## Ga3Al3P5Sb [Cm], Mg substituting for Al (site 1 of 3), 1 in 9
HSE results
ΔE_sub: 0.9 eV

## LaSc2Ni intermetallic [P4/mmm], Mn_Ni defect, sublattice concentration 1/8
AM05 results
remark: doubtful: it includes the strain energy of another functional's geometry
ΔE_sub: 1.2 eV

## antiperovskite Ca3SnO [Pm-3m], Cl substituting for O, 1 in 7
r2SCAN+D3(BJ) results
ΔE_sub: 4.0 eV

## KGa3 intermetallic [F222], Pb_Ga defect (6-fold site), sublattice concentration 1/18
GGA-PBEsol results
ΔE_sub: 0.8 eV

## YPd3Al2 [P63/mmc], Co substituting for Pd (4-fold site), 1 in 24
GGA-PBEsol results
ΔE_sub: 1.2 eV

## PdCr2Te4 (palladium chromium telluride) [I4_1/amd], Pb_Cr defect, sublattice concentration 1/8
rev-vdW-DF2 results
remark: doubtful: it includes the strain energy of another functional's geometry
ΔE_sub: 0.5 eV

## VGa3 [I4/mmm], Hg substituting for Ga (site 2 of 2), 1 in 27
GGA-PBEsol results
ΔE_sub: 0.9 eV

## Ti2GaN (titanium gallium nitride) [P6_3/mmc], Sn_Ga defect, sublattice concentration 1/8
TM results
remark: doubtful: it includes the strain energy of another functional's geometry
ΔE_sub: 0.2 eV